First-principles data

Na2PtO2 (Immm) | r²SCAN+rVV10 | energy of formation: -1.3 eV per atom
trigonal Tl<sub>12</sub>V<sub>4</sub>As<sub>2</sub>O<sub>21</sub> (P-31m) | DFT (r2SCAN) | energy of formation: -1.6 eV per atom
SrCu (Cmcm) | DFT-PBEsol | energy of formation: 0.0 eV per atom
hexagonal TaTe (P6<sub>3</sub>/m) | optB86b-vdW | energy of formation: -0.1 eV per atom
ZnAl2GeN4 (Pmn21) | r²SCAN+rVV10 | energy of formation: -1.0 eV per atom
orthorhombic Ba<sub>2</sub>CuInH<sub>4</sub> (Amm2) | DFT (r2SCAN) | energy of formation: -0.4 eV per atom
trigonal Hg<sub>4</sub>TaCl<sub>6</sub> (P-31m) | r²SCAN+rVV10 | energy of formation: -1.0 eV per atom
orthorhombic Nb<sub>2</sub>MoB (Cmcm) | DFT (r2SCAN) | energy of formation: -0.5 eV per atom